{"formula": "a Si vacancy near the interface of SiO2 on Si(001) (model 3)", "case": "3.3 Å into the Si from interface 2, at a site bonded to 4 Si", "xc": "HISS", "remark": "one site in one model; one charge is only metastable; a nearby site is lower; a lower state of another sort isn't counted; includes a wider rearrangement of the stack; the defect moves or rebonds away from this site; the same calculation in HSE06 missed its lab check", "E(0/-1) − EV, with EV of Si [eV]": 1.44}
{"formula": "undercoordinated Si atom with three Si neighbours near the interface of a La-doped HfO₂/SiO₂ stack on Si(001)", "case": "0.7 Å into the Si from interface 1, the upper (001) face of Si against SiO2", "xc": "TASK", "remark": "one site in one model; one charge is only metastable; the same calculation in HSE06 failed its lab check", "E(+1/0) − EV, with EV of Si [eV]": -0.27}
{"formula": "an N vacancy near the interface of Si3N4 on Si(001)", "case": "4.3 Å into the amorphous Si3N4 from interface 2, at a site bonded to 3 Si", "xc": "TASK", "remark": "one site in one model; the same calculation in HSE06 missed its lab check", "E(+1/0) − EV, with EV of Si [eV]": 0.35}